{"compound": "WTiO₅", "space_group": "C2/c", "method": "hybrid DFT (HSE06)", "effective mass of electrons [m0]": 0.66}